DFT results

At the rev-vdW-DF2 level, the decomposition of surface-bound HCN to surface-bound CH and N on Ru(0001) with 7.9 coadsorbed F atoms per nm² (1.02 nm² cell) (remark: this method missed its lab check on clean surfaces' barriers; the layer rearranges into a higher form than its reference, and a lower one may exist; the barrier may be too low, as DFT didn't follow the whole path; any barrier to entering the layer is left out) shows an Ea,app (from the gas-phase reactant) of -0.38 eV. According to rev-vdW-DF2, Al(CH3)3* → Al(CH3)2* + CH3* on Mo(110) precovered with 10.7 F atoms/nm² (1.12 nm² cell) (remark: this method missed its lab check on clean surfaces' barriers; the layer has a lower arrangement that the search missed; the saddle has no imaginary mode on a rigid slab; the layer rearranges into a higher form than its reference, and a lower one may exist) has an Ea,app (from the gas-phase reactant) of -1.37 eV.